Calculated properties

With r2SCAN+rVV10, we obtain for a surface Al atom (bonded to 3 O, and to Cl of the adsorbate; 0.4 Å above the adsorbate-free surface's top heavy atom; one of 3 alike) beside intact adsorbed ZrCl4 on pristine α-Al<sub>2</sub>O<sub>3</sub>(0001) (surface coverage 0.73 nm⁻²) a shortest Al–O bond length of 1.68 angstrom, a d<sub>max</sub>(Al–O) of 1.82 angstrom and an Al(surface)-Cl(adsorbate) bond distance of 2.25 angstrom.